First-principles data

crystal & case & functional & remark & result \\
\hline
C$_2$H$_4$ on amorphous SiO$_2$ with 4.1 OH/nm² & molecular adsorption, coverage 0.69 nm⁻² & r2SCAN+rVV10 & one small patch, and a learned potential made the glass; the surface is metastable, as it has a lower form; at best metastable, as a reacted form is lower in r2SCAN+rVV10 & nearest nonbonded approach of adsorbate C to surface H 2.29 Å; largest adsorption-induced change in C-C bond length 0.004 Å; largest change in C-H bond length on adsorption 0.001 Å \\
CF2 adsorbed on Si(111), with one CH3 on each top Si atom & coverage 0.87 per nm², intact & r2SCAN+rVV10 & at best metastable, as a reacted form is lower in r2SCAN+rVV10 & nearest nonbonded approach of adsorbate C to surface H 2.63 Å; largest change in C-F bond length on adsorption 0.003 Å \\